Computed values

Within RPBE on r2SCAN geometries, Mn in solid solution in Ni3Si in Pm-3m, cubic (chemical-potential range limited by precipitation of the pure elements or by vacancies forming spontaneously, without other compounds as competing phases) (remark: the same calculation in r2SCAN missed its lab check; this route is in doubt) is found to have a Q (V_Ni mechanism, equilibrium, Ni-rich, from the most stable site) of 2.71 eV and an activation energy for Ni-vacancy-mediated diffusion at equilibrium under Si-rich conditions, referenced to the most stable site of 1.76 eV.